First-principles data

- monoclinic ZrO2 (P21/c, #14), Y(Zr)-N(O) pair, charge +1, spin 1/2, on the O site with 3 Zr at a mean 2.09 Å, about C1 symmetry, nucleus: Zr with 7 O at 2.04 to 2.30 Å, 3.14 Å from the atom with the most spin: r²SCAN on HSE06 geometries ⁹¹Zr nuclear quadrupole coupling constant (NQCC) -35.7 MHz, site spin magnetisation (Voronoi-cell integration) 0.012 electrons
- HfZrO4 (Pc), N on O's site next to N on O's site, polar orthorhombic phase, Hf and Zr in alternate (001) planes, charge +1, spin 1/2, on the O site with 1 Hf and 2 Zr at a mean 2.11 Å and the O site with 1 Hf and 2 Zr at a mean 2.11 Å, about C1 symmetry, nucleus: Zr with 5 O at 2.05 to 2.22 Å and 2 N at 2.06 to 2.20 Å, 2.06 Å from the atom with the most spin: HSE ⁹¹Zr nuclear quadrupole coupling constant (NQCC) 53.2 MHz, EFG asymmetry (V_xx − V_yy)/V_zz 0.67, site spin magnetisation (Voronoi-cell integration) -0.002 electrons, s-projected spin magnetization within the atom's PAW sphere -0.001 electrons, d-projected spin magnetization within the atom's PAW sphere -0.005 electrons, f-projected spin magnetization within the atom's PAW sphere 0.001 electrons